- intermetallic RhPd4Zn5 (P4/mmm), aluminum substituting for zinc (site 1 of 3), 1 in 20: HSE06 density of states within about 0.4 eV of the Fermi level 0.213 states/eV per atom
- TaW3S5Se3 (P1), neutral selenium vacancy (site 1 of 3), 24-atom cell, from the pure elements: r²SCAN+D3(BJ) formation energy 3.41 eV
- ordered Si0.5Ge0.4Sn0.1 (Cm), neutral germanium self-interstitial, 30-atom cell, from the pure elements: PBEsol formation energy 3.03 eV
- intermetallic SrCa2Zn5Ga4 (C2): PBEsol mean distance from Zn to its 6 nearest neighbours 2.677 Å, mean distance from Ga to its 6 nearest neighbours 2.716 Å
- Ba4BiSe2 (I41/amd), La substituting for Ba, 1 in 16: PBEsol density of states within about 0.4 eV of the Fermi level 0.711 states/eV per atom
- V4AgGaC2 (P-6m2): HSE12 density of states within about 0.2 eV of the Fermi level 0.349 states/eV per atom
- Fr2MnCl4 (francium manganese chloride) (I4/mmm), tellurium substituting for chlorine (next to 1 Mn), 1 in 16: PBEsol net spin moment of the cell 1 μB, largest spin moment on one atom 4.343 μB
- Y5TiN6 (yttrium titanium nitride) (C2/m): LDA density of states within about 0.4 eV of the Fermi level 0.162 states/eV per atom
- KNbO3 (Amm2), Hf substituting for K, 16.7% Hf: r²SCAN lattice constant a 3.999 Å, lattice constant b 5.634 Å, lattice constant c 5.718 Å, mean distance from the doped site to its 12 nearest neighbours 2.647 Å, change in volume per atom -1.014 %
- ScBi4SbTe9 (Cm): r²SCAN+rVV10 mean electron effective mass 0.26 m_e
- La2Ir4ZnGe3 (lanthanum iridium zinc germanide) (P-4m2), mercury substituting for zinc, 1 in 4: r²SCAN+SOC (remark: doubtful: it includes the strain energy of another functional's geometry) substitution energy 1.19 eV
- Sc6ZnTe2 (scandium zinc telluride) (P-62m), yttrium substituting for scandium (12-fold site), 1 in 18: HSE06 density of states within about 0.4 eV of the Fermi level 0.758 states/eV per atom
- ordered AgBr0.75I0.25 (I-42m), neutral iodine vacancy, 32-atom cell: PBEsol (remark: doubtful) net spin moment of the cell 0.212 μB, largest spin moment on one atom 0.009 μB
- Ag4CuS2 (silver copper sulfide) (R-3m), (0001) face, 14.2 Å film: LDA (remark: doubtful: the average over energy may be far from the value at the Fermi level itself, and can even change the other way) density of states within about 0.2 eV of the Fermi level 0.404 states/eV per atom
- (001) Rb2TcBr2I4 surface (C2/m), 12.6 Å film: r²SCAN mean distance to the nearest neighbour 2.826 Å, distance between the film's outermost nuclei 9.586 Å, shortest distance between two atoms 2.477 Å
- geikielite (MgTiO3), tin substituting for titanium, 1 in 8: HSE06 calculated widest gap near the Fermi level 5.352 eV, calculated gap between filled and empty levels 5.352 eV; vs measured: undoped MgTiO3 (geikielite, R-3): band gap 3.7 eV